Computed values

| compound | space group | case | method | remark | directional harmonic mean hole mass ⟨1/m_h*⟩⁻¹ [m_e] |
|---|---|---|---|---|---|
| YInGa2O6 | R3 | - | r²SCAN | - | 1.884 |
| tin(IV) oxide | #137 | - | GGA-PBEsol | doubtful: two programs disagree under PBEsol | 1.060 |
| In4Te2SeS | #8 | - | vdW-DF | doubtful: the gap is so narrow that the bands may be inverted | 0.264 |
| anhydrous calcium sulfate | #216 | ε_[111] = -2%, uniaxial | r²SCAN | doubtful | 3.966 |
| cubic barium metatitanate | #221 | ε_[001] = +4.5%, uniaxial | PBE+U | doubtful | 1.248 |
| Mg4Zn3O7 | R3m | at 4 GPa | PBEsol+D3 | - | 1.216 |
| Pb2SnTiO6 | Amm2 | - | PBE+U | doubtful | 0.698 |
| Ge2N2O | #36 | (100) biaxial strain, ε = +1% | GGA-PBE | doubtful | 1.436 |
| Ga2BiN3 | #8 | - | GGA-PBEsol | - | 1.420 |
| AlBN2 | #164 | external pressure of 3 GPa | PBE+D3(BJ) | - | 2.487 |
| Pb2LiRbCl6 | #123 | - | GGA-PBE | - | 0.221 |
| NbTaY2O8 | #5 | (100) biaxial strain, ε = -1.5% | LDA | doubtful | 1.971 |